First-principles data

r2SCAN+SOC predicts that holes in CaIrIn$_4$ in Pmma (remark: The undoped crystal's own electrons and holes change the coefficient by 10 μV/K or more up to 10²¹ per cm³ at 300 K, up to 10²¹ at 600 K and up to 10²¹ at 900 K, and the second set's often at heavier doping and lower temperature too. Those values, of which some even have their sign reversed, hang on the overlap, and on giving electrons and holes the same relaxation time. HSE06 gives these bands no gap) has a highest power factor over relaxation time (300 K) of 0.0028 ×10¹⁰ W/(m K² s), a highest power factor over relaxation time (600 K) of 0.056 ×10¹⁰ W/(m K² s) and a highest power factor over relaxation time (900 K) of 0.17 ×10¹⁰ W/(m K² s). HSE06+SOC gives holes in K$_4$ZnP$_2$ in R$\bar{3}$m a highest power factor over relaxation time (300 K) of 17 ×10¹⁰ W/(m K² s), a highest power factor over relaxation time (600 K) of 19 ×10¹⁰ W/(m K² s) and a highest power factor over relaxation time (900 K) of 19 ×10¹⁰ W/(m K² s). r2SCAN+SOC gives holes in BaP2O6 in P212121 (remark: The holes are so heavy that they may hop rather than move in bands, which the calculation assumes) a highest power factor over relaxation time (300 K) of 9.9 ×10¹⁰ W/(m K² s), a highest power factor over relaxation time (600 K) of 12 ×10¹⁰ W/(m K² s) and a highest power factor over relaxation time (900 K) of 11 ×10¹⁰ W/(m K² s). r2SCAN+SOC predicts that holes in CdZnSe$_2$ in R3m has a highest power factor over relaxation time (300 K) of 6.5 ×10¹⁰ W/(m K² s), a highest power factor over relaxation time (600 K) of 21 ×10¹⁰ W/(m K² s) and a highest power factor over relaxation time (900 K) of 41 ×10¹⁰ W/(m K² s). r2SCAN+SOC gives electrons in La3Cu3Sb4 in I-43d (remark: The undoped crystal's own electrons and holes change the coefficient by 10 μV/K or more up to 10¹⁹ per cm³ at 600 K and up to 10¹⁹ at 900 K, and the second set's often at heavier doping and lower temperature too. Those values hang on the gap, and on giving electrons and holes the same relaxation time. r2SCAN usually makes a gap too narrow. HSE06 gives these bands a gap of 0.40 eV) a highest power factor over relaxation time (with a coefficient of at least 100 microvolt per K, 600 K) of 10 ×10¹⁰ W/(m K² s) and a highest power factor over relaxation time (with a coefficient of at least 100 microvolt per K, 900 K) of 19 ×10¹⁰ W/(m K² s). r2SCAN+SOC gives holes in Pt$_4$SeS$_3$ in P$\bar{4}$m2 (remark: The undoped crystal's own electrons and holes change the coefficient by 10 μV/K or more up to 10¹⁸ per cm³ at 600 K and up to 10¹⁹ at 900 K, and the second set's often at heavier doping and lower temperature too. Those values hang on the gap, and on giving electrons and holes the same relaxation time. r2SCAN usually makes a gap too narrow. HSE06 gives these bands a gap of 1.44 eV) a highest power factor over relaxation time (with a coefficient of at least 100 microvolt per K, 300 K) of 20 ×10¹⁰ W/(m K² s). HSE06+SOC gives holes in antimony sulfobromide (SbSBr) in Pnma a highest power factor over relaxation time (300 K) of 9.2 ×10¹⁰ W/(m K² s), a highest power factor over relaxation time (600 K) of 25 ×10¹⁰ W/(m K² s) and a highest power factor over relaxation time (900 K) of 37 ×10¹⁰ W/(m K² s). HSE06+SOC predicts that holes in TiSn$_4$O$_{10}$ in P$\bar{1}$ has a highest power factor over relaxation time (300 K) of 4.2 ×10¹⁰ W/(m K² s), a highest power factor over relaxation time (600 K) of 10 ×10¹⁰ W/(m K² s) and a highest power factor over relaxation time (900 K) of 16 ×10¹⁰ W/(m K² s). HSE06+SOC predicts that electrons in In$_2$SiTe in I$\bar{4}$2d has a highest power factor over relaxation time (300 K) of 12 ×10¹⁰ W/(m K² s), a highest power factor over relaxation time (600 K) of 40 ×10¹⁰ W/(m K² s) and a highest power factor over relaxation time (900 K) of 77 ×10¹⁰ W/(m K² s). r2SCAN+SOC gives electrons in Ag2MgGeTe4 in I-42m (remark: The undoped crystal's own electrons and holes change the coefficient by 10 μV/K or more up to 10¹⁹ per cm³ at 600 K and up to 10²⁰ at 900 K, and the second set's often at heavier doping and lower temperature too. Those values hang on the gap, and on giving electrons and holes the same relaxation time. r2SCAN usually makes a gap too narrow. HSE06 gives these bands a gap of 0.60 eV) a highest power factor over relaxation time (with a coefficient of at least 100 microvolt per K, 300 K) of 4.9 ×10¹⁰ W/(m K² s). r2SCAN+SOC predicts that electrons in TiSe3 in P21/m (remark: The undoped crystal's own electrons and holes change the coefficient by 10 μV/K or more up to 10¹⁹ per cm³ at 300 K, up to 10²⁰ at 600 K and up to 10²⁰ at 900 K, and the second set's often at heavier doping and lower temperature too. Those values hang on the gap, and on giving electrons and holes the same relaxation time. r2SCAN usually makes a gap too narrow. HSE06 gives these bands a gap of 0.46 eV) has a highest power factor over relaxation time (300 K) of 33 ×10¹⁰ W/(m K² s), a highest power factor over relaxation time (600 K) of 82 ×10¹⁰ W/(m K² s) and a highest power factor over relaxation time (900 K) of 130 ×10¹⁰ W/(m K² s). r2SCAN+SOC predicts that holes in sodium chlorate (NaClO$_3$) in P2$_1$3 (remark: The holes are so heavy that they may hop rather than move in bands, which the calculation assumes) has a highest power factor over relaxation time (300 K) of 13 ×10¹⁰ W/(m K² s), a highest power factor over relaxation time (600 K) of 11 ×10¹⁰ W/(m K² s) and a highest power factor over relaxation time (900 K) of 9.3 ×10¹⁰ W/(m K² s).